potassium silver manganese chloride KAg$_{2}$MnCl$_{8}$ [P-1, triclinic] | r²SCAN+U+rVV10 shifted to the HSE06 gap | refractive index at 589 nm (at 46° from a) 3.07 | refractive index at 589 nm (at 39° from c) 2.24 | refractive index at 589 nm (at 47° from a) 3.00
Sr-Au-Sn compound Sr$_{2}$Au$_{3}$Sn$_{6}$ [P-62m, hexagonal] | r²SCAN (remark: metallic, and in good metals electrons carry most of the heat) | bulk over shear modulus 3.74 | longitudinal sound speed 3.12 km/s | transverse sound speed 1.39 km/s | mean sound speed 1.57 km/s | Debye temperature 155 K | minimum lattice thermal conductivity 0.36 W/(m K)
Fe-Ni-Al compound FeNi$_{6}$Al [P4/mmm, tetragonal] | r²SCAN | bulk modulus 206 GPa
Zr-Mn-Fe compound Zr$_{2}$MnFe$_{3}$ [R-3m, rhombohedral] | r²SCAN | states at the Fermi level per eV per atom of its element (Zr 4d) 0.26 | states at the Fermi level per eV per atom of its element (Mn 3d) 0.22 | states at the Fermi level per eV per atom of its element (Fe 3d) 0.25
SrCaNi3 [P3m1] | r²SCAN+rVV10 | states at the Fermi level 0.66 per eV per atom
nickel silver antimonide Ni$_{3}$AgSb$_{8}$ [R-3, rhombohedral], 121Sb nuclear gamma resonance (NGR) spectrum | r²SCAN | mean isomer shift against InSb -1.30 mm/s
barium uranium sulfide Ba$_{4}$U$_{3}$S$_{10}$ [I4/mmm, tetragonal] | r²SCAN+rVV10 | electrons per atom (filled shells, Ba 5p) 6.0 | band centre from the Fermi level (filled shells, Ba 5p) -14.58 eV | electrons per atom (filled shells, U 6d) 2.6 | electrons per atom (filled shells, U 5f) 3.0 | band centre from the Fermi level (filled shells, U 5f) -1.45 eV | electrons per atom (filled shells, S 3p) 4.8
zirconium sulfide ZrS$_{2}$ [R-3m, rhombohedral] | r²SCAN+rVV10 shifted to the HSE06 gap | refractive index at long wavelengths 2.79 | electronic permittivity 7.81 | refractive index at 589 nm 3.22 | birefringence at long wavelengths 0.417 | birefringence at 589 nm 0.622 | onset of direct absorption at 1 per μm 2.54 eV [measured: ZrS2 (CdI2 type, P-3m1): electronic permittivity 9.23 (in the basal plane, 298 K, infrared reflectance); ZrS2 (P-3m1): refractive index 3.14 (in the basal plane)]